Calculated properties

hexagonal Co2 Pd1 [P-62m]; DFT (PBEsol); computed E_gap 0.00 eV